Relaxed structures from a DFT study of the reaction C2H4(g) → C2H4* (addition to dangling bonds; one C atom bonds to each site) at the two atoms of one dimer (bare C and bare C) on otherwise H-covered diamond(001)-2×1

They can include metastable forms and reference structures, such as a clean host or a free molecule. Learned potentials proposed many of the starting structures, and made any amorphous part.

A slab (C114H34), relaxed in r2SCAN+rVV10 with the first 48 atoms held:
148
Lattice="10.0618 0 0 0 10.0618 0 0 0 22.5" pbc="T T F"
H 0 2.59 6
H 2.515 2.59 6
H 5.031 2.59 6
H 7.546 2.59 6
H 0 4.957 6
H 2.515 4.957 6
H 5.031 4.957 6
H 7.546 4.957 6
H 0 7.62 6
H 2.515 7.62 6
H 5.031 7.62 6
H 7.546 7.62 6
H 0 9.988 6
H 2.515 9.988 6
H 5.031 9.988 6
H 7.546 9.988 6
C 0 2.973 7.01
C 2.515 2.973 7.01
C 5.031 2.973 7.01
C 7.546 2.973 7.01
C 0 4.573 7.01
C 2.515 4.573 7.01
C 5.031 4.573 7.01
C 7.546 4.573 7.01
C 0 8.004 7.01
C 2.515 8.004 7.01
C 5.031 8.004 7.01
C 7.546 8.004 7.01
C 0 9.604 7.01
C 2.515 9.604 7.01
C 5.031 9.604 7.01
C 7.546 9.604 7.01
C 1.258 0 7.785
C 3.773 0 7.785
C 6.289 0 7.785
C 8.804 0 7.785
C 1.258 2.515 7.785
C 3.773 2.515 7.785
C 6.289 2.515 7.785
C 8.804 2.515 7.785
C 1.258 5.031 7.785
C 3.773 5.031 7.785
C 6.289 5.031 7.785
C 8.804 5.031 7.785
C 1.258 7.546 7.785
C 3.773 7.546 7.785
C 6.289 7.546 7.785
C 8.804 7.546 7.785
C 1.265 1.258 8.624
C 3.764 1.256 8.619
C 6.298 1.256 8.619
C 8.797 1.258 8.624
C 1.265 6.288 8.624
C 3.764 6.291 8.619
C 6.298 6.291 8.619
C 8.796 6.288 8.624
C 1.268 3.773 8.785
C 3.762 3.773 8.783
C 6.299 3.773 8.783
C 8.794 3.773 8.785
C 1.267 8.804 8.783
C 3.763 8.804 8.783
C 6.299 8.804 8.782
C 8.795 8.804 8.783
C 5.031 1.249 9.485
C 0 1.258 9.499
C 0 6.288 9.499
C 5.031 6.298 9.485
C 2.516 1.257 9.601
C 7.546 1.257 9.601
C 0 3.773 9.588
C 5.031 3.773 9.584
C 2.516 6.289 9.601
C 7.546 6.289 9.601
C 0 8.804 9.587
C 5.031 8.804 9.586
C 2.517 3.773 9.693
C 7.545 3.773 9.693
C 2.515 8.804 9.687
C 7.547 8.804 9.687
C 0 0.015 10.394
C 5.031 0.013 10.39
C 0 2.501 10.395
C 5.031 2.478 10.373
C 0 5.046 10.395
C 5.031 5.068 10.373
C 0 7.531 10.394
C 5.031 7.534 10.39
C 2.515 0.012 10.574
C 7.547 0.012 10.573
C 2.514 2.503 10.583
C 7.548 2.503 10.583
C 2.514 5.044 10.583
C 7.548 5.044 10.583
C 2.515 7.534 10.574
C 7.546 7.534 10.573
C 1.168 0.014 11.384
C 3.863 0.012 11.383
C 6.199 0.012 11.382
C 8.893 0.014 11.384
C 1.167 2.501 11.386
C 3.861 2.488 11.397
C 6.201 2.487 11.397
C 8.895 2.501 11.386
C 1.167 5.045 11.387
C 8.895 5.045 11.386
C 3.861 5.059 11.397
C 6.201 5.06 11.397
C 1.168 7.532 11.384
C 3.863 7.535 11.382
C 6.199 7.535 11.381
C 8.893 7.532 11.385
C 4.337 3.773 12.054
C 5.724 3.774 12.054
C 4.222 1.246 12.217
C 5.84 1.246 12.217
C 0.811 1.257 12.21
C 9.251 1.257 12.21
C 0.814 3.773 12.184
C 9.249 3.773 12.184
C 0.811 6.289 12.21
C 4.224 6.301 12.217
C 5.841 6.302 12.217
C 9.25 6.289 12.211
C 0.813 8.804 12.181
C 4.218 8.804 12.177
C 5.844 8.804 12.177
C 9.249 8.804 12.181
H 3.79 1.245 13.221
H 6.272 1.244 13.221
H 1.247 1.257 13.214
H 8.815 1.257 13.214
H 1.244 3.773 13.19
H 8.821 3.775 13.19
H 1.246 6.289 13.214
H 3.789 6.302 13.22
H 6.278 6.303 13.217
H 8.812 6.287 13.214
H 1.237 8.804 13.19
H 3.794 8.804 13.186
H 6.269 8.802 13.186
H 8.825 8.803 13.19
H 6.746 3.91 14.552
C 7.154 4.46 15.395
H 5.51 5.759 15.577
H 8.129 4.157 15.762
C 6.486 5.464 15.946
H 6.883 6.024 16.785

A slab (C114H34), relaxed in r2SCAN+rVV10 with the first 48 atoms held:
148
Lattice="10.0618 0 0 0 10.0618 0 0 0 22.5" pbc="T T F"
H 0 2.59 6
H 2.515 2.59 6
H 5.031 2.59 6
H 7.546 2.59 6
H 0 4.957 6
H 2.515 4.957 6
H 5.031 4.957 6
H 7.546 4.957 6
H 0 7.62 6
H 2.515 7.62 6
H 5.031 7.62 6
H 7.546 7.62 6
H 0 9.988 6
H 2.515 9.988 6
H 5.031 9.988 6
H 7.546 9.988 6
C 0 2.973 7.01
C 2.515 2.973 7.01
C 5.031 2.973 7.01
C 7.546 2.973 7.01
C 0 4.573 7.01
C 2.515 4.573 7.01
C 5.031 4.573 7.01
C 7.546 4.573 7.01
C 0 8.004 7.01
C 2.515 8.004 7.01
C 5.031 8.004 7.01
C 7.546 8.004 7.01
C 0 9.604 7.01
C 2.515 9.604 7.01
C 5.031 9.604 7.01
C 7.546 9.604 7.01
C 1.258 0 7.785
C 3.773 0 7.785
C 6.289 0 7.785
C 8.804 0 7.785
C 1.258 2.515 7.785
C 3.773 2.515 7.785
C 6.289 2.515 7.785
C 8.804 2.515 7.785
C 1.258 5.031 7.785
C 3.773 5.031 7.785
C 6.289 5.031 7.785
C 8.804 5.031 7.785
C 1.258 7.546 7.785
C 3.773 7.546 7.785
C 6.289 7.546 7.785
C 8.804 7.546 7.785
C 1.265 1.258 8.624
C 3.764 1.256 8.619
C 6.298 1.256 8.619
C 8.797 1.258 8.624
C 1.265 6.288 8.624
C 3.764 6.291 8.619
C 6.298 6.291 8.619
C 8.797 6.288 8.624
C 1.268 3.773 8.785
C 3.762 3.773 8.783
C 6.299 3.773 8.783
C 8.794 3.773 8.785
C 1.267 8.804 8.783
C 3.763 8.804 8.782
C 6.299 8.804 8.783
C 8.795 8.804 8.783
C 5.031 1.248 9.485
C 0 1.258 9.499
C 0 6.288 9.499
C 5.031 6.298 9.485
C 2.516 1.257 9.601
C 7.546 1.257 9.601
C 0 3.773 9.588
C 5.031 3.773 9.584
C 2.516 6.289 9.601
C 7.546 6.289 9.601
C 0 8.804 9.587
C 5.031 8.804 9.586
C 2.517 3.773 9.693
C 7.545 3.773 9.694
C 2.515 8.804 9.687
C 7.547 8.804 9.687
C 0 0.015 10.394
C 5.031 0.013 10.39
C 0 2.501 10.395
C 5.03 2.478 10.373
C 0 5.046 10.395
C 5.031 5.069 10.373
C 0 7.532 10.394
C 5.031 7.533 10.39
C 2.515 0.012 10.574
C 7.546 0.012 10.574
C 2.514 2.503 10.582
C 7.548 2.503 10.583
C 2.515 5.044 10.582
C 7.548 5.044 10.583
C 2.515 7.534 10.574
C 7.546 7.534 10.574
C 1.168 0.014 11.384
C 3.863 0.012 11.383
C 6.199 0.012 11.382
C 8.893 0.014 11.384
C 1.167 2.501 11.386
C 3.861 2.487 11.397
C 6.201 2.487 11.397
C 8.895 2.501 11.387
C 1.167 5.045 11.386
C 8.895 5.045 11.387
C 3.861 5.059 11.397
C 6.201 5.06 11.397
C 1.168 7.532 11.384
C 3.863 7.535 11.382
C 6.199 7.534 11.382
C 8.893 7.532 11.385
C 4.336 3.773 12.055
C 5.723 3.773 12.052
C 4.222 1.245 12.217
C 5.839 1.245 12.217
C 0.812 1.257 12.21
C 9.251 1.257 12.21
C 0.815 3.773 12.184
C 9.25 3.774 12.184
C 0.811 6.289 12.21
C 4.223 6.301 12.217
C 5.84 6.301 12.218
C 9.25 6.289 12.21
C 0.813 8.804 12.181
C 4.218 8.804 12.177
C 5.844 8.804 12.177
C 9.249 8.804 12.181
H 3.79 1.245 13.221
H 6.271 1.241 13.222
H 1.247 1.257 13.214
H 8.816 1.257 13.215
H 1.245 3.773 13.19
H 8.825 3.777 13.191
H 1.247 6.289 13.214
H 3.788 6.305 13.22
H 6.273 6.3 13.221
H 8.813 6.287 13.214
H 1.237 8.804 13.19
H 3.794 8.804 13.186
H 6.268 8.803 13.186
H 8.825 8.804 13.19
H 6.885 3.467 14.42
H 4.902 4.735 15.011
C 6.83 3.994 15.368
C 5.748 4.687 15.689
H 7.69 3.929 16.026
H 5.667 5.223 16.627

A slab (C114H34), relaxed in r2SCAN+rVV10 with the first 48 atoms held:
148
Lattice="10.0618 0 0 0 10.0618 0 0 0 22.5" pbc="T T F"
H 0 2.59 6
H 2.515 2.59 6
H 5.031 2.59 6
H 7.546 2.59 6
H 0 4.957 6
H 2.515 4.957 6
H 5.031 4.957 6
H 7.546 4.957 6
H 0 7.62 6
H 2.515 7.62 6
H 5.031 7.62 6
H 7.546 7.62 6
H 0 9.988 6
H 2.515 9.988 6
H 5.031 9.988 6
H 7.546 9.988 6
C 0 2.973 7.01
C 2.515 2.973 7.01
C 5.031 2.973 7.01
C 7.546 2.973 7.01
C 0 4.573 7.01
C 2.515 4.573 7.01
C 5.031 4.573 7.01
C 7.546 4.573 7.01
C 0 8.004 7.01
C 2.515 8.004 7.01
C 5.031 8.004 7.01
C 7.546 8.004 7.01
C 0 9.604 7.01
C 2.515 9.604 7.01
C 5.031 9.604 7.01
C 7.546 9.604 7.01
C 1.258 0 7.785
C 3.773 0 7.785
C 6.289 0 7.785
C 8.804 0 7.785
C 1.258 2.515 7.785
C 3.773 2.515 7.785
C 6.289 2.515 7.785
C 8.804 2.515 7.785
C 1.258 5.031 7.785
C 3.773 5.031 7.785
C 6.289 5.031 7.785
C 8.804 5.031 7.785
C 1.258 7.546 7.785
C 3.773 7.546 7.785
C 6.289 7.546 7.785
C 8.804 7.546 7.785
C 1.265 1.258 8.622
C 3.765 1.259 8.623
C 6.296 1.259 8.623
C 8.797 1.258 8.622
C 1.265 6.289 8.622
C 3.766 6.288 8.623
C 6.296 6.288 8.623
C 8.797 6.289 8.622
C 1.268 3.773 8.783
C 3.764 3.773 8.786
C 6.298 3.773 8.786
C 8.794 3.773 8.783
C 1.267 8.804 8.781
C 3.763 8.804 8.779
C 6.299 8.804 8.779
C 8.795 8.804 8.781
C 0 1.258 9.497
C 5.031 1.26 9.499
C 0 6.289 9.497
C 5.031 6.287 9.499
C 2.515 1.258 9.597
C 7.547 1.258 9.598
C 0 3.773 9.587
C 5.031 3.773 9.595
C 2.515 6.289 9.597
C 7.547 6.288 9.597
C 0 8.804 9.585
C 5.031 8.804 9.578
C 2.516 3.773 9.69
C 7.546 3.773 9.69
C 2.514 8.804 9.683
C 7.548 8.804 9.683
C 0 0.015 10.392
C 5.031 0.012 10.383
C 0 2.501 10.393
C 5.031 2.501 10.404
C 0 5.046 10.393
C 5.031 5.045 10.403
C 0 7.532 10.392
C 5.031 7.534 10.383
C 2.515 0.012 10.568
C 7.547 0.012 10.568
C 2.513 2.501 10.575
C 7.549 2.501 10.575
C 2.513 5.045 10.575
C 7.549 5.045 10.576
C 2.515 7.535 10.568
C 7.547 7.535 10.568
C 1.169 0.014 11.382
C 3.863 0.01 11.371
C 6.199 0.01 11.371
C 8.893 0.014 11.382
C 1.167 2.501 11.383
C 3.854 2.496 11.398
C 6.208 2.496 11.398
C 8.894 2.501 11.383
C 1.168 5.046 11.383
C 3.854 5.05 11.398
C 8.894 5.045 11.383
C 6.208 5.05 11.398
C 1.169 7.532 11.382
C 3.863 7.536 11.371
C 6.199 7.536 11.371
C 8.893 7.532 11.382
C 4.217 1.242 12.201
C 5.844 1.242 12.201
C 0.812 1.257 12.206
C 9.25 1.257 12.206
C 0.814 3.773 12.18
C 4.225 3.773 12.189
C 5.837 3.773 12.189
C 9.248 3.773 12.18
C 0.812 6.289 12.206
C 4.218 6.305 12.201
C 5.844 6.305 12.201
C 9.25 6.289 12.206
C 0.813 8.804 12.178
C 4.218 8.804 12.168
C 5.843 8.804 12.168
C 9.249 8.804 12.179
H 3.783 1.202 13.202
H 6.279 1.202 13.202
H 1.247 1.258 13.211
H 8.814 1.259 13.211
H 1.243 3.773 13.187
H 8.819 3.773 13.188
H 1.247 6.288 13.211
H 3.784 6.345 13.202
H 6.279 6.345 13.202
H 8.814 6.288 13.211
H 1.237 8.805 13.188
H 3.792 8.805 13.177
H 6.269 8.804 13.177
H 8.825 8.804 13.188
C 4.254 3.773 13.744
C 5.808 3.773 13.744
H 3.803 2.897 14.208
H 6.259 2.896 14.208
H 3.803 4.65 14.208
H 6.259 4.65 14.208

A slab (C114H34), relaxed in r2SCAN+rVV10 with the first 48 atoms held:
148
Lattice="10.0618 0 0 0 10.0618 0 0 0 22.5" pbc="T T F"
H 0 2.59 6
H 2.515 2.59 6
H 5.031 2.59 6
H 7.546 2.59 6
H 0 4.957 6
H 2.515 4.957 6
H 5.031 4.957 6
H 7.546 4.957 6
H 0 7.62 6
H 2.515 7.62 6
H 5.031 7.62 6
H 7.546 7.62 6
H 0 9.988 6
H 2.515 9.988 6
H 5.031 9.988 6
H 7.546 9.988 6
C 0 2.973 7.01
C 2.515 2.973 7.01
C 5.031 2.973 7.01
C 7.546 2.973 7.01
C 0 4.573 7.01
C 2.515 4.573 7.01
C 5.031 4.573 7.01
C 7.546 4.573 7.01
C 0 8.004 7.01
C 2.515 8.004 7.01
C 5.031 8.004 7.01
C 7.546 8.004 7.01
C 0 9.604 7.01
C 2.515 9.604 7.01
C 5.031 9.604 7.01
C 7.546 9.604 7.01
C 1.258 0 7.785
C 3.773 0 7.785
C 6.289 0 7.785
C 8.804 0 7.785
C 1.258 2.515 7.785
C 3.773 2.515 7.785
C 6.289 2.515 7.785
C 8.804 2.515 7.785
C 1.258 5.031 7.785
C 3.773 5.031 7.785
C 6.289 5.031 7.785
C 8.804 5.031 7.785
C 1.258 7.546 7.785
C 3.773 7.546 7.785
C 6.289 7.546 7.785
C 8.804 7.546 7.785
C 1.265 1.258 8.624
C 3.764 1.256 8.619
C 6.298 1.256 8.619
C 8.797 1.258 8.624
C 1.265 6.288 8.624
C 3.764 6.291 8.619
C 6.298 6.291 8.619
C 8.797 6.288 8.624
C 1.268 3.773 8.785
C 3.762 3.773 8.783
C 6.299 3.773 8.783
C 8.794 3.773 8.785
C 1.267 8.804 8.783
C 3.763 8.804 8.783
C 6.299 8.804 8.782
C 8.795 8.804 8.783
C 5.031 1.249 9.485
C 0 1.258 9.499
C 0 6.288 9.499
C 5.031 6.298 9.485
C 2.516 1.257 9.601
C 7.546 1.258 9.601
C 0 3.773 9.588
C 5.031 3.773 9.584
C 2.516 6.289 9.601
C 7.546 6.289 9.601
C 0 8.804 9.587
C 5.031 8.804 9.586
C 2.517 3.773 9.693
C 7.545 3.773 9.693
C 2.515 8.804 9.687
C 7.547 8.804 9.687
C 0 0.015 10.394
C 5.031 0.013 10.39
C 0 2.501 10.395
C 5.031 2.478 10.373
C 0 5.046 10.395
C 5.031 5.068 10.373
C 0 7.531 10.394
C 5.031 7.533 10.39
C 2.515 0.012 10.574
C 7.547 0.012 10.574
C 2.514 2.503 10.582
C 7.548 2.503 10.583
C 2.514 5.044 10.583
C 7.548 5.043 10.583
C 2.515 7.534 10.574
C 7.547 7.534 10.573
C 1.168 0.014 11.384
C 3.863 0.012 11.383
C 6.199 0.012 11.383
C 8.893 0.014 11.385
C 1.167 2.501 11.386
C 3.861 2.487 11.397
C 6.201 2.487 11.397
C 8.895 2.501 11.386
C 1.167 5.045 11.387
C 8.895 5.045 11.386
C 3.861 5.059 11.397
C 6.201 5.059 11.397
C 1.168 7.532 11.384
C 3.863 7.535 11.382
C 6.199 7.535 11.381
C 8.893 7.532 11.385
C 4.337 3.773 12.053
C 5.724 3.773 12.053
C 4.222 1.246 12.217
C 5.84 1.246 12.217
C 0.811 1.257 12.21
C 9.25 1.257 12.21
C 0.814 3.773 12.184
C 9.249 3.773 12.184
C 0.811 6.289 12.21
C 4.223 6.301 12.217
C 5.841 6.301 12.217
C 9.25 6.289 12.211
C 0.813 8.804 12.181
C 4.218 8.804 12.177
C 5.844 8.804 12.177
C 9.249 8.804 12.181
H 3.789 1.245 13.221
H 6.272 1.244 13.222
H 1.247 1.257 13.214
H 8.815 1.258 13.214
H 1.245 3.774 13.19
H 8.82 3.776 13.189
H 1.246 6.289 13.214
H 3.789 6.302 13.221
H 6.279 6.303 13.217
H 8.812 6.286 13.214
H 1.237 8.804 13.19
H 3.794 8.804 13.186
H 6.269 8.802 13.186
H 8.825 8.803 13.19
H 6.666 3.956 14.549
C 7.204 4.396 15.384
H 8.119 3.905 15.697
H 5.845 5.976 15.68
C 6.762 5.488 15.992
H 7.293 5.934 16.824

A slab (C114H34), relaxed in r2SCAN+rVV10 with the first 48 atoms held:
148
Lattice="10.0618 0 0 0 10.0618 0 0 0 22.5" pbc="T T F"
H 0 2.59 6
H 2.515 2.59 6
H 5.031 2.59 6
H 7.546 2.59 6
H 0 4.957 6
H 2.515 4.957 6
H 5.031 4.957 6
H 7.546 4.957 6
H 0 7.62 6
H 2.515 7.62 6
H 5.031 7.62 6
H 7.546 7.62 6
H 0 9.988 6
H 2.515 9.988 6
H 5.031 9.988 6
H 7.546 9.988 6
C 0 2.973 7.01
C 2.515 2.973 7.01
C 5.031 2.973 7.01
C 7.546 2.973 7.01
C 0 4.573 7.01
C 2.515 4.573 7.01
C 5.031 4.573 7.01
C 7.546 4.573 7.01
C 0 8.004 7.01
C 2.515 8.004 7.01
C 5.031 8.004 7.01
C 7.546 8.004 7.01
C 0 9.604 7.01
C 2.515 9.604 7.01
C 5.031 9.604 7.01
C 7.546 9.604 7.01
C 1.258 0 7.785
C 3.773 0 7.785
C 6.289 0 7.785
C 8.804 0 7.785
C 1.258 2.515 7.785
C 3.773 2.515 7.785
C 6.289 2.515 7.785
C 8.804 2.515 7.785
C 1.258 5.031 7.785
C 3.773 5.031 7.785
C 6.289 5.031 7.785
C 8.804 5.031 7.785
C 1.258 7.546 7.785
C 3.773 7.546 7.785
C 6.289 7.546 7.785
C 8.804 7.546 7.785
C 1.265 1.258 8.624
C 3.764 1.256 8.619
C 6.298 1.256 8.619
C 8.797 1.258 8.624
C 1.265 6.288 8.624
C 3.764 6.291 8.619
C 6.298 6.29 8.619
C 8.797 6.288 8.624
C 1.268 3.773 8.785
C 3.762 3.773 8.783
C 6.299 3.773 8.783
C 8.794 3.773 8.785
C 1.267 8.804 8.783
C 3.763 8.804 8.782
C 6.299 8.804 8.783
C 8.795 8.804 8.783
C 5.031 1.248 9.485
C 0 1.258 9.499
C 0 6.288 9.499
C 5.031 6.298 9.485
C 2.516 1.257 9.601
C 7.546 1.257 9.601
C 0 3.773 9.588
C 5.031 3.773 9.584
C 2.516 6.289 9.601
C 7.546 6.289 9.601
C 0 8.804 9.587
C 5.031 8.804 9.586
C 2.517 3.773 9.693
C 7.545 3.773 9.694
C 2.515 8.804 9.687
C 7.547 8.804 9.687
C 0 0.015 10.394
C 5.031 0.013 10.39
C 0 2.501 10.395
C 5.03 2.478 10.373
C 0 5.046 10.395
C 5.031 5.069 10.373
C 0 7.532 10.394
C 5.031 7.533 10.39
C 2.515 0.012 10.574
C 7.546 0.012 10.574
C 2.514 2.503 10.582
C 7.548 2.503 10.583
C 2.515 5.044 10.582
C 7.548 5.043 10.583
C 2.515 7.534 10.574
C 7.546 7.534 10.574
C 1.168 0.014 11.384
C 3.863 0.012 11.382
C 6.199 0.012 11.382
C 8.893 0.014 11.384
C 1.167 2.501 11.386
C 3.861 2.487 11.397
C 6.201 2.487 11.397
C 8.895 2.502 11.387
C 1.167 5.046 11.386
C 8.896 5.045 11.386
C 3.861 5.059 11.397
C 6.201 5.059 11.397
C 1.168 7.532 11.384
C 3.863 7.535 11.382
C 6.199 7.534 11.382
C 8.893 7.532 11.385
C 4.336 3.773 12.055
C 5.723 3.773 12.051
C 4.222 1.245 12.217
C 5.839 1.245 12.217
C 0.812 1.257 12.21
C 9.251 1.257 12.21
C 0.814 3.773 12.184
C 9.25 3.774 12.184
C 0.811 6.289 12.21
C 4.223 6.301 12.217
C 5.84 6.301 12.218
C 9.25 6.289 12.21
C 0.813 8.804 12.181
C 4.218 8.804 12.177
C 5.844 8.804 12.177
C 9.249 8.804 12.181
H 3.79 1.245 13.221
H 6.271 1.24 13.221
H 1.247 1.257 13.214
H 8.815 1.257 13.215
H 1.245 3.773 13.19
H 8.824 3.778 13.191
H 1.247 6.289 13.214
H 3.788 6.304 13.22
H 6.274 6.3 13.22
H 8.813 6.286 13.214
H 1.237 8.804 13.19
H 3.794 8.804 13.186
H 6.268 8.803 13.186
H 8.825 8.804 13.19
H 6.873 3.36 14.409
H 5.027 4.796 15.062
C 6.91 3.916 15.341
C 5.903 4.702 15.694
H 7.797 3.803 15.956
H 5.916 5.271 16.617
